Simulation summary

Compound & System & Functional & Remark & Total Bader charge of the atoms that came from the gas (after the step, with any gaseous product gone) [e] \\
\hline
monoclinic HfO2(-111), bare & reaction Si2Cl6 → SiCl3* + SiCl3* (dissociative adsorption; SiCl3 = trichlorosilyl), in-plane supercell area of 1.31 nm² & r²SCAN+rVV10 & charges from the smooth valence density & 1.55 \\